First-principles data

At the r2SCAN level, cubic PuIn3 [Pm-3m] shows a net spin moment of 0.0 μ_B/atom.

According to r2SCAN, cubic Ti7Co16PbGe8 [Fm-3m] has a calculated density of 8.57 g/cc, an energy relative to competing phases of 93 meV atom⁻¹, an E_coh per atom of 4.80 eV/atom and a DOS at the Fermi level of 0.18 per eV per atom.